DFT results

## Sc2Au2Zn3 in C2/m, monoclinic, (100) in-plane biaxial strain of +2.4%
r²SCAN results
D(E) averaged from about 0.2 eV below to about 0.2 eV above EF: 0.436 states/eV per atom
strain energy per atom: 7.948 meV atom⁻¹
average in-plane normal stress (+ tensile, − compressive): 3.031 GPa

## Ti2Te in P6_3/mmc, hexagonal
r²SCAN results
D(E) averaged from about 0.2 eV below to about 0.2 eV above EF: 0.714 states/eV per atom
G_VRH: 57.52 GPa
isotropic Young's modulus in the Voigt–Reuss–Hill (VRH) scheme: 144.4 GPa
single-crystal elastic constant C11: 143.3 GPa
single-crystal elastic constant C12: 54.55 GPa
single-crystal elastic constant C13: 73.76 GPa

## Mo2IrPt5 in Amm2, +2% biaxial strain in the (001) plane
DFT-LDA results
D(E) averaged from about 0.2 eV below to about 0.2 eV above EF: 0.780 states/eV per atom

## A15 V3Au in Pm-3n, cubic, [110] axis strained uniaxially by +1%
HSE results
D(E) averaged from about 0.2 eV below to about 0.2 eV above EF: 0.596 states/eV per atom

## Mg2CoCuO6 in R3, rhombohedral, fixed Mg2IrCuO6 cell
GGA-PBEsol results
D(E) averaged from about 0.2 eV below to about 0.2 eV above EF: 0.778 states/eV per atom
spin polarization near EF: -9.00 %
max. atomic spin moment ms: 1.208 μ_B

## MgTiGa2 in P4/mmm, tetragonal
HSE results
D(E) averaged from about 0.2 eV below to about 0.2 eV above EF: 0.273 states/eV per atom
average vF: 7.062 10⁵ m/s
G_VRH: 68.89 GPa
isotropic Young's modulus in the Voigt–Reuss–Hill (VRH) scheme: 165.9 GPa
single-crystal elastic constant C11: 185.3 GPa
single-crystal elastic constant C12: 32.49 GPa

## Pd3Sn in P63/mmc
r²SCAN results
D(E) averaged from about 0.2 eV below to about 0.2 eV above EF: 0.329 states/eV per atom

## SrAu3Ni2 in P6/mmm
PBEsol+SOC results
D(E) averaged from about 0.2 eV below to about 0.2 eV above EF: 0.648 states/eV per atom
max. atomic spin moment ms: 0.113 μ_B
magnitude of the largest atomic orbital magnetic moment: 0.004 μ_B

## B2 PbS, under an applied pressure of 1.5 GPa
GGA-PBEsol results
remark: doubtful
D(E) averaged from about 0.2 eV below to about 0.2 eV above EF: 0.352 states/eV per atom

## Fe4RhPd2Ni in P4/mmm
GGA-PBEsol results
D(E) averaged from about 0.2 eV below to about 0.2 eV above EF: 0.836 states/eV per atom
spin polarization near EF: -34.28 %
max. atomic spin moment ms: 2.775 μ_B
magnetocrystalline anisotropy K per atom (K > 0 for an easy axis): 0.079 meV atom⁻¹
magnetocrystalline anisotropy energy density (positive for an easy axis): 1.015 MJ/m³
mL (most magnetic element): 0.060 μ_B

## Hf4PtPd in P4/mmm
WC results
D(E) averaged from about 0.2 eV below to about 0.2 eV above EF: 0.555 states/eV per atom

## CsMnOSe in P4/nmm, tetragonal
PBEsol+U+SOC results
remark: not the ground state
D(E) averaged from about 0.2 eV below to about 0.2 eV above EF: 0.931 states/eV per atom
max. atomic spin moment ms: 4.430 μ_B
magnitude of the largest atomic orbital magnetic moment: 0.068 μ_B

## Sb2AgTe4 in P3m1, trigonal
DFT-LDA results
D(E) averaged from about 0.2 eV below to about 0.2 eV above EF: 0.477 states/eV per atom

## ScAuIn in P-62m, hexagonal
r²SCAN results
D(E) averaged from about 0.2 eV below to about 0.2 eV above EF: 0.261 states/eV per atom

## LaAlO in P4/nmm, +2% biaxial strain in the (001) plane
HSE results
D(E) averaged from about 0.2 eV below to about 0.2 eV above EF: 0.393 states/eV per atom

## YGa3 in Pm-3m, cubic
LAK results
remark: doubtful
D(E) averaged from about 0.2 eV below to about 0.2 eV above EF: 0.409 states/eV per atom
average vF: 7.144 10⁵ m/s